First-principles data

We ran r2SCAN+rVV10 on a vacuum-separated ZrO2 (112) slab containing 8 cation planes and constructed from the tetragonal structure (space group P42/nmc) (orientation referred to a 3.6 Å × 3.6 Å × 5.2 Å cell, in-plane strain εxx = εyy = +3%, uncovered faces) (remark: the same calculation in HSE06 missed its lab check; it may have no barrier to the lower form; only metastable; the k-mesh can miss a band edge) and found that its ionisation energy (from the bulk band edge, mean of both faces) is 6.08 eV.
When an unsupported (100) nanosheet comprising 6 cationic layers of antipolar Pbca-HfO2 (Miller indices referred to a 10.0 × 5.2 × 5.0 Å cell, 2 HCl adsorbed per 26 Å² surface cell on each side) is calculated with r2SCAN+rVV10 (remark: not checked against measurements; sensitive to the arrangement of H; the k-mesh can miss a band edge), the ionisation energy (mean of both faces) is 8.02 eV, the electron affinity (mean of both faces) is 3.87 eV and the computed band gap (counting any surface states) is 4.16 eV.
We ran one-shot HSE06 on r2SCAN+rVV10 orbitals and geometries on a vacuum-separated Hf0.5Zr0.5O2 (-101) slab containing 8 cation layers and constructed from the monoclinic structure (space group P21/c) (alternating Hf and Zr planes, 1 HCl adsorbed per 35 Å² cell on each surface) (remark: this method missed its lab check; sensitive to the arrangement of H; the k-mesh can miss a band edge) and found that its ionisation energy (from the bulk band edge, mean of both faces) is 8.84 eV.
We ran r2SCAN+rVV10 on the 10-cation-layer rutile (P42/mnm) TiO2(001) slab in vacuum ((2×2) surface cell of 84 Å², 2 NH3 adsorbed per side) (remark: the same calculation in HSE06 missed its lab check; sensitive to the arrangement of H; the k-mesh can miss a band edge) and found that its ionisation energy (from the bulk band edge, mean of both faces) is 5.36 eV.